| Formula | Case | Functional | Remark | Energy of the +1/0 transition level relative to the valence-band edge of Si₀.₇₅Ge₀.₂₅ [eV] |
|---|---|---|---|---|
| interstitial H near the SiO₂/Si₀.₇₅Ge₀.₂₅(001) interface, with Si₀.₇₅Ge₀.₂₅ strained to match Si | within amorphous SiO₂, 5.6 Å off interface 1, attached to 1 O in charge state q = +1, to 1 Si in charge state q = -1 | HISS | one site in one model; one charge is only metastable; the same calculation in HSE06 missed its lab check | 1.43 |